Simulation summary

Crystal & Symmetry & System & Functional & Result \\
\hline
InGeP & R3m & on the lattice of NaGeP & hybrid DFT (HSE06) & computed band-gap energy 0.00 eV \\
Mo4V3 & I4/mmm & +0.75% biaxial strain in the (110) plane & PET-OMAD-S (machine-learned potential) & E_strained − E_unstrained 1.351 meV atom⁻¹; mean in-plane stress (negative in compression) 1.972 GPa \\
AuCo7In4 & P-6m2 & - & DFT (PBEsol) & formation enthalpy 0.30 eV per atom \\
Ti2MnIr2PdSn2 & P-4m2 & - & DFT (r2SCAN) & mean density of states in a window of roughly ±0.2 eV centred on EF 0.558 states/eV per atom \\